Calculated properties

SnZn4S3Se2 (#160) | LAK | direction-averaged hole mass mh (harmonic mean) 0.462 m_0
LaNbO4 (lanthanum niobate) (#115) | mBJ | direction-averaged hole mass mh (harmonic mean) 7.779 m_0
ordered Mg0.2Hg0.2Cd0.6S (#160) | r2SCAN | direction-averaged hole mass mh (harmonic mean) 0.367 m_0
As2S3 (arsenic(III) sulfide), nanosheet | PBEsol | direction-averaged hole mass mh (harmonic mean) 0.623 m_0
ordered WS1.5Se0.5, nanosheet, +2% biaxial strain in its plane | GFN1-xTB (tight binding) | direction-averaged hole mass mh (harmonic mean) 1.026 m_0 | total energy per atom referenced to zero strain 9.732 meV/atom | average in-plane stress (tensile positive) 2.500 N/m
rock-salt magnesium sulphide, +2% biaxial strain in the (001) plane | GLLB-SC | direction-averaged hole mass mh (harmonic mean) 0.579 m_0
Sr2HfPbO6 (#87) | LDA (remark: doubtful) | direction-averaged hole mass mh (harmonic mean) 1.324 m_0
PbGeO3 (lead metagermanate) (#155) | PBE+D3 | direction-averaged hole mass mh (harmonic mean) 0.798 m_0
RbNaPb2Cl6 (P4/mmm) | PBE+D3 | direction-averaged hole mass mh (harmonic mean) 0.229 m_0
GaAlBP3 (C2221), +4.5% shear strain between [010] and [001] | PBEsol | direction-averaged hole mass mh (harmonic mean) 0.347 m_0
TiSiO4 (titanium orthosilicate) (#216) | WC (remark: doubtful) | direction-averaged hole mass mh (harmonic mean) 1.643 m_0
ordered Hf0.25Zr0.75O2 (#115), +3.6% uniaxial strain along [001], other dimensions held | PBEsol | direction-averaged hole mass mh (harmonic mean) 1.323 m_0
ordered Cd0.75Mg0.25S0.75Se0.25 (#156) | PBEsol | direction-averaged hole mass mh (harmonic mean) 0.366 m_0
Be4Se3S5 (P1) | PBE | direction-averaged hole mass mh (harmonic mean) 1.082 m_0
Sr3VMnO8 (#160) | TPSS | direction-averaged hole mass mh (harmonic mean) 3.500 m_0 | largest single-site spin moment (m_max) 1.552 μ_B
ordered InGa0.5Al0.5O3 (#187) | rSCAN | direction-averaged hole mass mh (harmonic mean) 1.924 m_0
Mg3InGaO6 (#160) | PBEsol (remark: doubtful) | direction-averaged hole mass mh (harmonic mean) 2.198 m_0
ordered Sc0.75In0.25N (#12), -1.5% biaxial strain in the (001) plane | PBE | direction-averaged hole mass mh (harmonic mean) 0.631 m_0 | total energy per atom referenced to zero strain 6.959 meV/atom | mean in-plane stress σ∥ (positive = tensile) -6.293 GPa
ordered HfGe0.5Si0.5O4 (#65) | PBE | direction-averaged hole mass mh (harmonic mean) 1.758 m_0 | isotropic shear modulus μ (Hill approximation) 119.9 GPa | isotropic Young's modulus in the Voigt–Reuss–Hill (VRH) scheme 305.2 GPa | VRH Poisson's ratio 0.272 | polycrystalline longitudinal sound velocity 7.146 km/s
Al4P3As (P-4m2), +1.5% biaxial strain in the (001) plane | LDA+SOC | direction-averaged hole mass mh (harmonic mean) 0.301 m_0
GeTaNbO6 (#102) | LDA | direction-averaged hole mass mh (harmonic mean) 1.003 m_0
HfSnSi2O8 (#3), +1% biaxial strain in the (010) plane | r2SCAN (remark: doubtful) | direction-averaged hole mass mh (harmonic mean) 2.514 m_0
KYS2 (R-3m), +1.5% uniaxial strain along [11-20], other dimensions held | LAK | direction-averaged hole mass mh (harmonic mean) 0.669 m_0
SnHfS4 (#164), on the lattice of SnPtS4 | PBE+D3(BJ) | direction-averaged hole mass mh (harmonic mean) 0.492 m_0